DFT results

At the PBE level, tetragonal Ca₂BiTaO₆ (space group No. 87) shows a hole conductivity effective mass (directional harmonic mean) of 0.489 m0.

At the r2SCAN level, La2YLuO6 (space group P3m1) (-2% biaxial strain in the (0001) plane) (remark: doubtful) shows a hole conductivity effective mass (directional harmonic mean) of 2.027 m0.

According to r2SCAN+D3(BJ), tetragonal SrPbF₄ (space group No. 129) (keeping the BaPbF₄ lattice) (remark: doubtful) has a hole conductivity effective mass (directional harmonic mean) of 5.499 m0.

At the PBE level, monoclinic LaScSi₂O₇ (space group No. 5) (under 12 GPa) shows a hole conductivity effective mass (directional harmonic mean) of 1.439 m0.

At the RPBE level, hexagonal Hf₂N₂S (space group No. 194) ((0001)-plane biaxial strain: -4.5%, cell clamped out of plane) shows a hole conductivity effective mass (directional harmonic mean) of 0.429 m0.

According to PBE+D3, rhombohedral K₄Cl₃Br (space group No. 166) (biaxially strained by +3% in the (0001) plane) has a hole conductivity effective mass (directional harmonic mean) of 2.648 m0, a strain energy of 4.326 meV per atom and an avg. in-plane stress (+ = tension) of 0.662 GPa.

At the PBEsol level, monoclinic InAl₃O₆ (space group No. 6) shows a hole conductivity effective mass (directional harmonic mean) of 2.828 m0.

At the PBEsol+D3(BJ) level, rhombohedral Mg₆ZnS₇ (space group No. 166) (uniaxial strain ∥ [0001]: +2%) shows a hole conductivity effective mass (directional harmonic mean) of 0.938 m0.

At the LDA level, tetragonal zircon BiVO₄ (uniaxial strain ∥ [110]: +2.4%) shows a hole conductivity effective mass (directional harmonic mean) of 0.755 m0, a strain energy of 0.669 meV per atom and a uniaxial stress (+ tensile, − compressive) of 0.667 GPa.

At the PBE level, Cs2Pb2Cl3I3 (space group Pmm2) (at 0.5 GPa) shows a hole conductivity effective mass (directional harmonic mean) of 0.249 m0.

At the PBE+D3(BJ) level, hexagonal Al₆N₅P (space group No. 187) shows a hole conductivity effective mass (directional harmonic mean) of 1.597 m0.

At the LAK level, wurtzite AlP (space group P63mc) (-3.6% biaxial strain in the (11-20) plane) shows a hole conductivity effective mass (directional harmonic mean) of 0.541 m0, a strain energy of 33.10 meV per atom and an avg. in-plane stress (+ = tension) of -7.115 GPa.

According to PBE, orthorhombic HfZrTi₂O₈ (space group No. 21) (uniaxial strain ∥ [010]: -3%) (remark: doubtful) has a hole conductivity effective mass (directional harmonic mean) of 2.313 m0.

According to PBE, Cd2SnGeO6 (space group R3) (+0.5% biaxial strain in the (0001) plane) has a hole conductivity effective mass (directional harmonic mean) of 2.135 m0, a strain energy of 0.536 meV per atom and an avg. in-plane stress (+ = tension) of 1.648 GPa.

According to PBE, orthorhombic ZrSi₃O₈ (space group No. 42) (uniaxial strain ∥ [001]: -1%) (remark: doubtful) has a hole conductivity effective mass (directional harmonic mean) of 2.041 m0.

At the r2SCAN level, tetragonal HfZr₃S₈ (space group No. 121) shows a hole conductivity effective mass (directional harmonic mean) of 0.526 m0.

According to r2SCAN, trigonal AlBN₂ (space group No. 156) has a hole conductivity effective mass (directional harmonic mean) of 0.786 m0.

According to LDA, alpha-BeCl₂ has a hole conductivity effective mass (directional harmonic mean) of 3.022 m0.

At the optB88-vdW level, monoclinic HfTi₃O₈ (space group No. 12) (+1.5% shear deformation between [100] and [010]) shows a hole conductivity effective mass (directional harmonic mean) of 2.464 m0, a strain energy of 0.882 meV per atom and a shear stress τ of 1.704 GPa.

According to r2SCAN, tetragonal LaBiAl₂O₆ (space group No. 121) (uniaxial strain ∥ [100]: -0.75%) (remark: doubtful) has a hole conductivity effective mass (directional harmonic mean) of 1.200 m0.

According to PBE, a 2D form of GeO (remark: doubtful) has a hole conductivity effective mass (directional harmonic mean) of 1.893 m0.

According to LDA, monoclinic Na₄GeO₃ (space group No. 9) has a hole conductivity effective mass (directional harmonic mean) of 1.726 m0.

According to PBEsol, monoclinic InGaAlP₃ (space group No. 8) has a hole conductivity effective mass (directional harmonic mean) of 0.243 m0.

At the rev-vdW-DF2 level, h-BN (remark: doubtful) shows a hole conductivity effective mass (directional harmonic mean) of 0.935 m0.

At the r2SCAN level, orthorhombic WMoO₆ (space group No. 38) (uniaxial strain ∥ [010]: -1.5%) (remark: doubtful) shows a hole conductivity effective mass (directional harmonic mean) of 1.558 m0.

At the RPBE level, orthorhombic Hf₂ZrSnO₈ (space group No. 25) (remark: doubtful) shows a hole conductivity effective mass (directional harmonic mean) of 1.492 m0.

At the PW91 level, SnSi5C6 (space group P3m1) shows a hole conductivity effective mass (directional harmonic mean) of 0.617 m0.

According to r2SCAN, cubic GaAs has a hole conductivity effective mass (directional harmonic mean) of 0.116 m0 and a melting temperature of 1524 K. In the lab, it shows a hole mass of 0.45 m_e (300 K) and a melting point of 1510 K (sphalerite).

At the WC level, orthorhombic CsO (space group No. 71) (uniaxial strain ∥ [001]: +1%) shows a hole conductivity effective mass (directional harmonic mean) of 1.526 m0.

At the PBE level, a sheet of Sb2SeTe2 (+0.75% biaxial strain in its plane) shows a hole conductivity effective mass (directional harmonic mean) of 0.583 m0.

According to PBE, orthorhombic LiInO₂ (space group No. 65) has a hole conductivity effective mass (directional harmonic mean) of 1.067 m0, a Hill-averaged shear modulus GH of 18.28 GPa and a Young's modulus E in the Hill approximation of 50.40 GPa.

According to WC, rhombohedral NaCu₃O₂ (space group No. 166) (under 2.5 GPa) has a hole conductivity effective mass (directional harmonic mean) of 0.712 m0.